TiPdNiGa (#216) was studied in vdW-DF-cx, where its DOS within ~0.2 eV of EF equals 0.847 states/eV per atom and its Fermi velocity averaged over the Fermi surface equals 2.802 10⁵ m/s.
Within MACE-MPA-0 (machine-learned potential), the Ag_Pt defect (next to 4 Co and 8 Fe) in Fe4CoPt3 (#12) (substituted fraction x = 1/12) is found to have a substitution energy of 1.73 eV.
Within LDA, Ca substituting for In in delafossite AgInO2 (R-3m) (1 in 7) (remark: doubtful) is found to have a net spin magnetic moment per cell of 0.075 μ_B and a largest local spin magnetic moment μ_spin of 0.006 μ_B.
A (100) film of MnPd2Ga (about 8 Å thick ({110} on the underlying tetragonal axes), with Al for the outermost Ga) was studied in r²SCAN, where its workfunction equals 4.42 eV.
The H_i^{0} defect in TiTa3O6 (#148) (40 atoms/cell) was studied in GGA-PBEsol, where its net spin magnetic moment per cell equals 1 μ_B and its largest local spin magnetic moment μ_spin equals 0.159 μ_B.
Within r2SCAN+rVV10, V3C (Cmcm) is found to have a DOS within ~0.4 eV of EF of 0.519 states/eV per atom.
K2VBr6 (#12) was studied in r²SCAN, where its volume equals 30.8 A^3/atom.
the MnCo5Ga6 (001) surface (#71) (18.0 Å slab) was studied in r2SCAN+rVV10, where its net magnetic moment μ equals 0.62 μB per atom.